{"compound": "tetragonal Al₄Ir₅RuMo₂", "space_group": "I4/mmm", "system": "+1.6% uniaxial strain along [100], other dimensions held", "method": "HSE06 hybrid DFT", "density of states within about 0.4 eV of the Fermi level [states/eV per atom]": 0.209, "energy relative to the unstrained cell [meV/atom]": 5.345, "uniaxial stress, positive in tension [GPa]": 7.625}
{"compound": "Zr2PtSi2", "space_group": "Immm", "method": "BEEF-vdW", "density of states within about 0.4 eV of the Fermi level [states/eV per atom]": 0.573}
{"compound": "orthorhombic AlTi₅", "space_group": "Cmmm", "method": "r2SCAN+SOC", "density of states within about 0.4 eV of the Fermi level [states/eV per atom]": 1.180}
{"compound": "NiSbAs", "space_group": "P21/c", "method": "optB88-vdW", "density of states within about 0.4 eV of the Fermi level [states/eV per atom]": 0.403}